Q: What does r2SCAN+D3(BJ) give for an ultrathin sheet of PtSnVS₆ [Cm] (1L nanosheet)?
A: The largest on-site spin moment is 1.223 Bohr magnetons.

Task: estimate the r2SCAN-L result for Pd₂Ni₂FeZr [Imm2] (remark: doubtful: it includes the strain energy of another functional's geometry).
Answer: E_f -0.22 eV atom⁻¹

Q: What does r2SCAN meta-GGA give for a Cd(Ga) center (site 1 of 2) in Ga₂AuAgSe₄ [I4̄] (1 out of 10)?
A: The lattice parameter a is 5.959 Å, the length of lattice vector c is 11.23 Å, the mean dopant-site bond length (CN = 4) is 2.632 Å and the relative change in volume per atom is 1.024 %.

Task: estimate the DFT (PBEsol) result for a Te(Li) center in ferroelectric NbLiO₃ [R3c] (1 out of 8) (remark: doubtful: the moment doesn't fit the electron count, so bands are partly filled on this k-mesh).
Answer: net μ_spin per cell 1.741 Bohr magnetons and largest on-site spin moment 0.207 Bohr magnetons

Q: What does r2SCAN meta-GGA give for Cu₄CoZr [F4̄3m]?
A: The lattice parameter a is 6.829 Å.

Q: What does DFT-LDA give for an Arᵢ⁰ center in AuLaOS [Cmme] (32-atom simulation cell, with respect to the elemental phases) (remark: doubtful: it includes the strain energy of another functional's geometry)?
A: The E_f is 2.90 eV.

Q: What does N12 give for a neutral Mn vacancy in stannite-type CuMn2InSe4 [I-42m] (32-atom cell)?
A: The net μ_spin per cell is 2.999 Bohr magnetons and the largest on-site spin moment is 4.035 Bohr magnetons.

Q: What does r2SCAN meta-GGA give for the (001) surface of WIr2Al8 [Immm] (5.5 Å film)?
A: The mean nearest-neighbor separation is 2.542 Å, the slab thickness between the outermost nuclei is 3.984 Å and the minimum nearest-neighbour distance is 2.462 Å.